Computed values

At the rSCAN level, AlAsSiSe (P3m1) shows a hole mass (harmonic mean over directions) of 0.430 m_e.

At the r2SCAN level, Pb4ZnS5 (R-3m) shows a hole mass (harmonic mean over directions) of 0.186 m_e.

According to PBEsol+D3(BJ), SrCaMgTe₃ (C2/c, #15) has a hole mass (harmonic mean over directions) of 0.317 m_e.

According to MN15-L, Na₂InBiCl₆ (R3, #146) (remark: doubtful) has a hole mass (harmonic mean over directions) of 2.176 m_e.